r2SCAN ΔSCF on r2SCAN+rVV10 geometries gives an N atom (in C6H18N3Zr; bonded to 2 C and Zr; one of 3 alike) of the adsorbed product of the step O-H* + Zr(NMe2)4 → O-Zr(NMe2)3* + HNMe2 on α-cristobalite SiO2(101) surface with 4.9 single silanol groups per nm² (at a coverage of 0.61/nm²) (remark: not checked against measurements; the product may have lower forms) a ΔEb(N 1s) vs. gas-phase Zr[N(CH3)2]4 (N bonded to 2 C and Zr) of 0.28 eV, an initial-state contribution to the N 1s core-level shift relative to N bonded to 2 C and Zr in gas-phase Zr(NMe2)4 of 0.77 eV and a final-state (screening) part of the N 1s shift (relative to N bonded to 2 C and Zr in gaseous Zr(NMe2)4) of -0.49 eV.
PBEsol ΔSCF on r2SCAN+rVV10 geometries gives an N atom (in CH5AlN; bonded to 2 H and Al; accepting 3 H bonds from N) of the adsorbed product of the step N-AlMe2* + NH3 → N-AlMe(NH2)* + CH4 (earlier: AlMe3 monomer binds at N-H and loses Me as CH4) on (0001) face of beta-Si3N4 bearing 6.0 NH2 and 6.0 NH species per square nanometre (at a coverage of 0.67/nm²) (remark: not checked against measurements; the product may have lower forms) a N 1s binding energy shift relative to N bonded to 3 H in gas-phase NH3 of -3.71 eV.